Relaxed structures from a DFT study of Sc on Si's site at the C core of the 30° Shockley partial in SiC (F-43m)

They can include metastable forms and reference structures, such as a clean host or a free molecule. Learned potentials proposed many of the starting structures, and made any amorphous part.

The defect in the dipole's cell (C288ScSi287, charge +1), relaxed in r2SCAN:
576
Lattice="16.4965 -15.1155 0.7512 15.6266 15.1155 -0.6638 0 0 12.3218" pbc="T T T"
C 9.608 7.246 -0.285
C 13.221 4.712 -0.15
Si 20.341 5.343 -0.165
C 20.323 7.224 -0.168
Si 22.094 7.848 -0.221
Si 11.407 7.862 -0.194
C 11.426 9.753 -0.171
Si 18.617 2.83 -0.082
C 18.571 4.714 -0.125
Si 15.005 5.338 -0.126
C 14.988 7.224 -0.134
Si 16.768 7.85 -0.127
C 16.773 9.737 -0.099
Si 13.221 10.373 -0.106
Si 18.547 10.361 -0.115
C 18.566 12.25 -0.06
Si 11.654 0.302 0.022
C 13.269 12.263 -0.034
Si 15.065 12.899 -0.012
Si 10.005 -2.279 0.223
Si 20.634 -2.184 0.175
C 22.519 -5.323 0.31
C 24.322 -2.755 0.33
Si 8.27 -4.855 0.378
Si 24.315 -4.673 0.381
C 8.298 -3.034 0.384
C 6.47 -5.398 0.465
Si 4.692 -2.227 0.566
Si 26.15 -2.172 0.653
C 4.662 -0.307 0.676
C 31.679 -0.32 0.85
Si 2.985 0.34 0.759
Si 29.923 0.317 0.901
C 3.22 2.225 0.915
C 26.303 -0.285 0.957
Si 5.04 2.843 0.967
C 5.094 4.727 1.049
Si 26.523 2.89 1.14
C 7.081 -0.705 1.197
C 8.728 2.366 1.225
C 26.547 4.76 1.173
Si 6.898 5.348 1.166
Si 8.708 7.886 1.232
C 24.751 2.346 1.258
Si 10.536 2.847 1.348
C 10.533 4.734 1.313
Si 22.995 5.38 1.291
C 22.985 7.248 1.302
Si 21.271 2.844 1.401
C 15.9 4.708 1.423
C 21.235 4.726 1.367
Si 12.317 5.348 1.373
Si 17.676 5.336 1.416
C 12.309 7.235 1.36
C 17.656 7.221 1.409
Si 19.431 7.843 1.384
Si 14.095 7.856 1.404
C 14.108 9.744 1.433
C 19.428 9.727 1.406
C 23.087 -0.308 1.489
Si 19.6 0.321 1.547
C 14.171 2.189 1.461
C 19.514 2.205 1.463
Si 15.948 2.822 1.467
Si 15.892 10.37 1.452
C 15.932 12.26 1.516
Si 17.712 12.896 1.509
C 12.497 -0.337 1.606
C 17.845 -0.318 1.578
Si 14.268 0.305 1.571
Si 24.727 0.528 1.593
C 14.4 -12.904 1.696
Si 16.18 -12.27 1.675
C 16.231 -10.381 1.733
Si 18.015 -9.749 1.741
Si 16.223 -4.72 1.737
C 16.176 -2.835 1.686
Si 12.611 -2.223 1.707
Si 17.945 -2.202 1.68
Sc 8.88 0.309 1.677
Si 12.692 -9.743 1.783
C 12.695 -7.864 1.802
C 18.033 -7.861 1.763
Si 14.468 -7.235 1.768
Si 19.819 -7.232 1.795
C 14.45 -5.351 1.755
C 19.812 -5.342 1.776
Si 10.896 -4.751 1.824
Si 21.598 -4.705 1.823
C 10.859 -2.865 1.789
C 21.557 -2.818 1.76
Si 23.334 -2.155 1.782
C 23.412 -7.867 1.906
Si 9.142 -7.267 1.906
C 9.134 -5.401 1.924
Si 7.383 -2.426 1.894
C 25.221 -5.322 1.958
Si 5.573 -4.787 2.022
Si 27.027 -4.722 2.11
C 5.578 -2.904 2.058
C 27.067 -2.831 2.188
Si 5.679 0.304 2.162
Si 28.883 -2.215 2.266
C 2.167 -0.323 2.298
Si 0.423 0.318 2.339
C 29.029 -0.322 2.42
Si 27.295 0.322 2.507
C 5.973 2.167 2.497
C 27.378 2.222 2.649
Si 7.799 2.813 2.737
Si 25.663 5.375 2.738
Si 23.89 2.944 2.827
C 7.796 4.712 2.76
C 23.877 4.796 2.82
Si 9.605 5.339 2.828
C 9.607 7.241 2.8
C 11.452 2.164 2.937
C 22.162 2.224 2.941
C 13.213 4.701 2.929
Si 20.341 5.344 2.915
C 14.986 7.221 2.946
C 20.323 7.226 2.912
Si 11.405 7.861 2.887
Si 22.094 7.854 2.86
C 11.422 9.755 2.911
Si 22.223 0.333 3.04
C 16.852 2.196 3.018
Si 13.25 2.81 2.975
Si 18.617 2.83 2.997
C 18.572 4.714 2.955
Si 14.999 5.332 2.955
Si 16.768 7.849 2.954
C 16.777 9.739 2.981
Si 13.217 10.373 2.976
Si 18.556 10.363 2.966
C 18.597 12.258 3.018
C 15.186 -0.324 3.117
C 20.486 -0.308 3.115
Si 16.943 0.311 3.101
C 13.26 12.264 3.051
Si 15.054 12.897 3.072
C 17.053 -12.902 3.206
Si 18.844 -12.264 3.217
C 13.514 -2.847 3.246
C 18.856 -2.83 3.245
Si 15.274 -2.209 3.213
Si 11.578 0.268 3.155
Si 13.527 -12.268 3.256
C 13.569 -10.38 3.307
C 18.902 -10.377 3.283
Si 15.346 -9.75 3.283
Si 20.696 -9.752 3.334
C 15.357 -7.863 3.303
C 20.72 -7.858 3.349
Si 17.136 -7.233 3.3
C 11.792 -5.37 3.349
C 17.123 -5.346 3.286
Si 13.557 -4.73 3.296
Si 18.903 -4.716 3.3
Si 20.63 -2.191 3.26
C 10.036 -7.877 3.419
Si 11.807 -7.247 3.355
Si 22.514 -7.226 3.423
C 22.521 -5.321 3.392
C 24.332 -2.745 3.407
Si 9.98 -2.269 3.368
C 9.878 -0.46 3.392
C 6.457 -5.385 3.546
Si 8.229 -4.775 3.477
Si 24.318 -4.67 3.462
C 8.2 -2.863 3.493
Si 4.759 -2.249 3.649
Si 26.18 -2.184 3.731
C 4.917 -0.351 3.745
Si 3.117 0.309 3.828
C 31.648 -0.323 3.942
Si 29.9 0.317 3.994
Si 24.774 0.526 3.957
C 3.252 2.203 3.99
C 26.42 -0.318 4.05
Si 5.06 2.821 4.051
C 5.098 4.716 4.125
Si 26.538 2.897 4.226
C 24.781 2.339 4.345
C 26.553 4.764 4.256
Si 6.896 5.344 4.26
Si 8.706 7.883 4.313
C 8.745 2.105 4.371
Si 10.544 2.79 4.446
C 10.512 4.69 4.396
C 21.233 4.728 4.447
Si 22.993 5.384 4.378
C 12.301 7.221 4.439
C 22.984 7.251 4.383
C 14.177 2.192 4.536
C 19.51 2.206 4.542
Si 15.95 2.825 4.544
Si 21.267 2.845 4.484
C 15.902 4.71 4.502
Si 12.308 5.328 4.453
Si 17.677 5.338 4.495
C 17.657 7.222 4.489
Si 14.092 7.849 4.483
Si 19.432 7.846 4.465
C 14.107 9.74 4.512
C 19.43 9.727 4.491
Si 15.893 10.368 4.531
C 23.196 -0.271 4.595
Si 14.296 0.305 4.643
Si 19.589 0.321 4.635
C 15.936 12.259 4.591
Si 17.719 12.895 4.581
C 12.56 -0.339 4.674
C 17.837 -0.317 4.66
C 14.392 -12.904 4.778
Si 16.174 -12.269 4.758
C 16.228 -10.38 4.814
Si 18.012 -9.746 4.823
C 18.032 -7.858 4.844
Si 14.469 -7.235 4.85
C 14.451 -5.351 4.837
Si 16.223 -4.72 4.819
C 16.175 -2.835 4.767
C 21.574 -2.804 4.839
Si 12.623 -2.227 4.783
Si 17.942 -2.202 4.762
Si 12.696 -9.741 4.865
C 12.696 -7.863 4.885
Si 19.819 -7.228 4.876
C 19.815 -5.337 4.857
Si 10.906 -4.77 4.905
Si 21.604 -4.697 4.904
C 10.884 -2.91 4.873
Si 23.363 -2.137 4.87
Si 8.96 0.228 4.851
C 23.411 -7.869 4.992
Si 9.141 -7.267 4.97
C 9.136 -5.403 4.976
C 25.219 -5.324 5.04
Si 5.574 -4.775 5.113
Si 7.342 -2.309 5.127
Si 27.024 -4.724 5.196
C 5.58 -2.903 5.166
C 27.061 -2.833 5.283
C 2.194 -0.323 5.34
Si 28.877 -2.21 5.355
Si 0.441 0.317 5.394
Si 5.724 0.292 5.384
C 29.004 -0.317 5.525
Si 27.249 0.334 5.609
C 5.952 2.179 5.596
C 7.347 -0.494 5.692
C 27.378 2.226 5.736
Si 7.793 2.759 5.832
C 7.804 4.674 5.827
Si 25.658 5.379 5.818
Si 23.896 2.903 5.896
C 23.881 4.775 5.895
Si 9.602 5.326 5.906
C 9.607 7.232 5.879
Si 22.094 7.856 5.94
C 11.499 2.181 6.025
C 22.16 2.227 6.016
C 13.222 4.71 6.01
C 18.572 4.715 6.036
Si 15.004 5.338 6.034
Si 20.341 5.346 5.996
C 14.988 7.224 6.027
C 20.323 7.226 5.993
Si 11.404 7.855 5.966
Si 16.768 7.85 6.034
C 11.425 9.749 5.991
Si 18.55 10.361 6.046
Si 22.257 0.345 6.102
C 16.853 2.198 6.099
Si 13.273 2.825 6.055
Si 18.618 2.832 6.077
C 16.774 9.737 6.062
Si 13.221 10.371 6.055
C 18.574 12.249 6.101
C 13.27 12.261 6.128
C 15.191 -0.321 6.205
C 20.502 -0.301 6.178
Si 11.682 0.295 6.194
Si 16.946 0.312 6.187
Si 15.067 12.898 6.15
C 17.059 -12.904 6.279
Si 13.526 -12.27 6.341
Si 18.852 -12.27 6.29
C 13.516 -2.846 6.331
C 18.859 -2.827 6.323
Si 15.277 -2.207 6.296
Si 20.633 -2.183 6.335
C 9.994 -0.373 6.306
C 13.569 -10.381 6.389
C 18.903 -10.38 6.357
Si 15.346 -9.751 6.365
Si 20.697 -9.758 6.41
C 15.358 -7.863 6.384
C 20.719 -7.862 6.428
Si 11.806 -7.248 6.44
Si 17.137 -7.232 6.381
C 11.791 -5.374 6.438
C 17.125 -5.345 6.366
Si 13.558 -4.731 6.38
Si 18.904 -4.714 6.38
Si 10.006 -2.267 6.404
C 10.029 -7.863 6.501
Si 22.512 -7.228 6.503
C 22.518 -5.324 6.474
Si 8.26 -4.824 6.541
Si 24.314 -4.675 6.543
C 8.283 -3 6.543
C 24.321 -2.756 6.492
C 6.468 -5.392 6.626
Si 4.709 -2.233 6.725
Si 26.149 -2.173 6.814
C 4.739 -0.335 6.836
Si 3.048 0.323 6.915
C 31.682 -0.322 7.015
C 26.303 -0.286 7.119
Si 29.926 0.316 7.064
C 3.234 2.214 7.075
Si 5.051 2.829 7.126
C 5.095 4.72 7.209
Si 26.524 2.889 7.301
C 26.548 4.759 7.335
Si 6.899 5.328 7.33
C 7.376 -0.5 7.436
C 8.785 2.151 7.447
C 24.752 2.346 7.42
Si 8.707 7.879 7.391
Si 10.568 2.816 7.519
C 10.525 4.705 7.475
C 21.236 4.73 7.528
Si 12.315 5.338 7.532
Si 22.996 5.385 7.452
C 12.305 7.227 7.52
C 22.986 7.255 7.463
Si 19.435 7.851 7.544
C 14.184 2.195 7.621
C 19.516 2.208 7.623
Si 15.956 2.828 7.627
Si 21.272 2.846 7.562
C 15.905 4.713 7.583
Si 17.68 5.341 7.576
C 17.66 7.226 7.57
Si 14.094 7.853 7.564
C 14.109 9.743 7.594
C 19.436 9.734 7.568
Si 15.895 10.37 7.613
C 17.85 -0.316 7.74
C 23.087 -0.307 7.65
Si 9.011 0.281 7.705
Si 14.303 0.31 7.733
Si 19.604 0.323 7.709
C 15.938 12.261 7.678
Si 17.724 12.896 7.668
Si 16.182 -12.271 7.836
C 16.181 -2.835 7.848
Si 17.948 -2.201 7.842
C 12.553 -0.332 7.763
Si 24.727 0.528 7.754
C 14.401 -12.905 7.858
C 16.23 -10.382 7.894
Si 18.014 -9.75 7.902
Si 12.693 -9.746 7.945
C 18.031 -7.861 7.924
Si 14.47 -7.237 7.929
C 14.454 -5.353 7.917
C 19.811 -5.341 7.937
Si 16.226 -4.72 7.899
C 21.556 -2.816 7.92
Si 12.629 -2.22 7.867
Si 23.333 -2.155 7.943
C 12.698 -7.869 7.965
Si 19.817 -7.231 7.955
Si 10.902 -4.75 7.985
Si 21.596 -4.702 7.983
C 10.873 -2.865 7.951
Si 7.367 -2.3 8.016
C 23.413 -7.879 8.067
Si 9.141 -7.256 8.066
C 9.134 -5.384 8.082
C 25.22 -5.327 8.119
Si 5.581 -4.763 8.18
C 5.599 -2.887 8.216
Si 27.026 -4.725 8.27
C 27.066 -2.833 8.349
Si 5.803 0.283 8.285
Si 28.883 -2.217 8.426
C 2.195 -0.323 8.45
Si 0.441 0.317 8.495
C 29.028 -0.323 8.58
Si 27.295 0.322 8.668
C 5.984 2.164 8.656
C 27.379 2.222 8.81
Si 7.803 2.763 8.893
C 7.808 4.675 8.905
Si 25.664 5.377 8.897
Si 23.891 2.946 8.988
C 23.878 4.798 8.98
Si 9.603 5.33 8.982
C 9.607 7.233 8.959
Si 11.404 7.858 9.046
Si 22.099 7.866 9.02
C 11.489 2.187 9.107
C 22.163 2.226 9.102
Si 13.279 2.827 9.138
C 13.221 4.711 9.091
C 18.575 4.718 9.116
Si 15.007 5.34 9.115
Si 20.345 5.35 9.076
C 14.99 7.227 9.108
C 20.327 7.234 9.073
Si 16.772 7.854 9.114
C 16.783 9.744 9.142
C 11.422 9.753 9.072
Si 13.217 10.372 9.136
Si 18.563 10.371 9.125
Si 22.224 0.334 9.201
C 16.857 2.2 9.18
Si 18.621 2.834 9.158
C 13.261 12.263 9.21
C 18.611 12.266 9.182
Si 15.056 12.898 9.23
C 9.839 -0.343 9.308
C 15.2 -0.321 9.284
C 20.487 -0.306 9.277
Si 11.645 0.309 9.261
Si 16.953 0.314 9.266
C 17.059 -12.903 9.365
Si 13.528 -12.269 9.417
Si 18.851 -12.269 9.372
C 18.903 -10.379 9.441
Si 15.346 -9.751 9.444
C 17.124 -5.346 9.448
C 13.523 -2.845 9.407
C 18.857 -2.829 9.407
Si 15.283 -2.207 9.375
Si 20.63 -2.189 9.422
C 13.569 -10.381 9.469
Si 20.696 -9.751 9.488
C 15.358 -7.863 9.465
C 20.719 -7.857 9.507
Si 11.81 -7.248 9.515
Si 17.137 -7.232 9.461
C 11.798 -5.372 9.506
C 22.52 -5.319 9.549
Si 13.563 -4.731 9.457
Si 18.903 -4.715 9.461
Si 9.977 -2.234 9.477
C 10.038 -7.874 9.576
Si 22.512 -7.223 9.577
Si 8.231 -4.746 9.625
Si 24.317 -4.67 9.621
C 8.202 -2.805 9.631
C 24.331 -2.745 9.567
C 6.464 -5.367 9.707
Si 4.778 -2.233 9.798
Si 26.179 -2.184 9.891
C 4.968 -0.337 9.9
Si 3.141 0.312 9.979
C 31.651 -0.323 10.094
Si 24.774 0.527 10.119
C 3.259 2.206 10.15
C 26.419 -0.318 10.21
Si 29.902 0.317 10.151
Si 5.064 2.834 10.193
C 5.1 4.725 10.279
Si 26.538 2.898 10.386
C 26.553 4.766 10.416
Si 6.897 5.354 10.397
C 8.725 2.13 10.543
C 24.781 2.34 10.505
Si 22.994 5.386 10.538
C 22.985 7.254 10.542
Si 8.706 7.887 10.469
Si 10.581 2.818 10.612
Si 21.268 2.846 10.645
C 10.51 4.7 10.557
C 21.234 4.73 10.608
Si 12.316 5.335 10.615
C 12.302 7.224 10.6
Si 19.436 7.849 10.626
Si 14.094 7.851 10.644
C 14.183 2.196 10.701
C 19.511 2.207 10.704
Si 15.957 2.827 10.707
C 15.905 4.712 10.663
Si 17.68 5.34 10.656
C 17.661 7.226 10.65
C 14.108 9.741 10.673
C 19.435 9.736 10.653
Si 15.894 10.369 10.691
Si 17.718 12.898 10.738
C 12.541 -0.328 10.817
C 17.838 -0.317 10.826
C 23.196 -0.271 10.756
Si 14.297 0.31 10.8
Si 19.59 0.322 10.799
Si 9.17 0.35 10.845
C 15.936 12.26 10.75
C 14.394 -12.904 10.938
Si 16.176 -12.269 10.915
C 16.176 -2.835 10.931
Si 12.626 -2.222 10.934
Si 17.944 -2.201 10.925
C 16.229 -10.38 10.974
Si 12.696 -9.741 11.026
Si 18.013 -9.746 10.981
C 12.697 -7.861 11.046
C 18.032 -7.857 11.004
Si 14.469 -7.235 11.011
Si 19.82 -7.228 11.035
C 14.452 -5.351 10.999
C 19.816 -5.337 11.018
Si 10.905 -4.759 11.046
Si 16.224 -4.72 10.981
C 10.875 -2.881 10.996
C 21.574 -2.804 11
Si 23.364 -2.137 11.031
C 23.41 -7.862 11.137
Si 9.142 -7.265 11.123
C 9.137 -5.397 11.122
Si 21.604 -4.697 11.063
C 25.219 -5.321 11.199
Si 5.582 -4.772 11.276
C 5.589 -2.883 11.333
Si 7.379 -2.349 11.288
Si 27.025 -4.722 11.355
C 27.062 -2.832 11.443
Si 28.877 -2.209 11.515
C 2.187 -0.319 11.486
Si 0.435 0.319 11.546
Si 5.667 0.351 11.558
C 29.004 -0.316 11.683
Si 27.248 0.335 11.768
C 5.954 2.209 11.754
C 27.378 2.227 11.896
Si 7.79 2.835 12.004
C 7.79 4.728 11.958
Si 25.659 5.379 11.977
C 7.161 -0.618 12.116
Si 23.896 2.903 12.057
C 23.881 4.775 12.055
Si 9.598 5.347 12.068
C 11.489 2.188 12.186
C 22.159 2.226 12.177
Si 13.274 2.827 12.22
C 9.943 -0.408 12.303
C 20.503 -0.302 12.34
Si 16.937 0.311 12.349
Si 22.258 0.344 12.263
C 16.851 2.196 12.262
C 17.058 -12.902 12.438
Si 18.85 -12.263 12.446
C 15.174 -0.322 12.367
Si 13.526 -12.269 12.501
C 13.569 -10.38 12.55
C 18.904 -10.377 12.515
Si 15.347 -9.75 12.525
C 15.358 -7.863 12.545
Si 17.138 -7.233 12.542
C 17.125 -5.346 12.528
Si 13.554 -4.727 12.538
Si 18.905 -4.715 12.541
C 13.506 -2.841 12.489
C 18.859 -2.828 12.485
Si 15.271 -2.208 12.457
Si 20.698 -9.754 12.566
C 20.721 -7.86 12.587
Si 11.804 -7.242 12.597
C 11.784 -5.362 12.59
C 10.028 -7.862 12.658
Si 22.514 -7.226 12.658
